Simulation summary

1. MgPd₂Sn (space group P6₃/mmc): r2SCAN net spin moment 0.00 μ_B/atom
2. Li₄Si₄Y₃ (space group Immm): r2SCAN net spin moment 0.00 μ_B/atom
3. K3InBiAs (space group Pmc21): r2SCAN net spin moment 0.00 μ_B/atom
4. PRbRu (space group P4/nmm): vdW-DF3-opt2 net spin moment 0.00 μ_B/atom
5. ScTcY₂ (space group Pnma): r2SCAN net spin moment 0.00 μ_B/atom
6. AlBe₃N₃ (space group R3m): r2SCAN net spin moment 0.00 μ_B/atom
7. BaCsSb (space group P6̄m2): r2SCAN+rVV10 net spin moment 0.00 μ_B/atom
8. AsIn₂Se₃Y (space group P3m1): HSE06+D3 net spin moment 0.00 μ_B/atom
9. LiBiNb2O7 (space group Aem2): HSE06 net spin moment 0.00 μ_B/atom
10. Al₄P₂S₃ (space group Cc): r2SCAN net spin moment 0.00 μ_B/atom
11. AsSbSiZn (space group Cc): HSE06 net spin moment 0.00 μ_B/atom
12. AuNaS (space group Cmcm): r2SCAN+rVV10 net spin moment 0.00 μ_B/atom
13. Ba₂LuO₆Pa (space group Fm3̄m): r2SCAN net spin moment 0.00 μ_B/atom
14. ReSb₂Zr₆ (space group P6̄2m): PBEsol net spin moment 0.00 μ_B/atom
15. Ni2HfSb (space group P63/mmc): r2SCAN net spin moment 0.00 μ_B/atom
16. Cu₂KS₂ (space group I4/mmm): rev-vdW-DF2 net spin moment 0.00 μ_B/atom